Computed values

Calculations on the reaction O-H* + Si(nPr)Cl3 → O-SiCl3* + C3H8 (first ligand exchange) on amorphous SiO2 with 4.1 OH per nm² (1.45 nm² cell) with ωB97M-V//r2SCAN+rVV10 (remark: r2SCAN+rVV10 missed its lab check on barriers; one patch of a glass that a learned potential made) yield a barrier height referenced to the adsorbed state of 2.28 eV, a ΔETS with reactants at infinite separation as reference of 1.41 eV, a barrier for the back reaction of the adsorbed products of 3.17 eV and a max(Ej − Ei) over all states i and later states j of the reaction path, including the desorbed state of 2.28 eV.